* GaAs (gallium arsenide), vacancy–Si defect pair (VGa–SiAs), charge -1, spin 1/2, about Cs symmetry, nucleus: Ga with 4 As at 2.45 to 2.48 Å, 6.04 Å from the atom with the most spin, mean of 2 alike: HSE06 (remark: this charge is never the stable one; the isotropic part lacks core polarization) smallest-magnitude principal value of the ⁶⁹Ga hyperfine tensor 58.6 MHz, ⁶⁹Ga principal hyperfine coupling constant (second largest in magnitude) 59.3 MHz, gallium-69 hyperfine parameter along the principal axis of strongest coupling 72.4 MHz
* interstitial O in amorphous InGaZnO4 (cooled at 270 K/ps), at a site where it rests at charge 0 as a peroxide ion, with O bonded to Ga at 1.98 Å, Ga at 2.12 Å, and O bonded to In at 2.09 Å, In at 2.22 Å: r²SCAN (remark: a learned potential made the glass; not checked against measurements, and a related check on crystals missed; a single hole may be bound too weakly; one site in one model; includes a lasting rearrangement of the glass; a lower form of another sort isn't counted; the holes would rather be in the valence band) E(2−/−) - E$_{VBM}$ -0.24 eV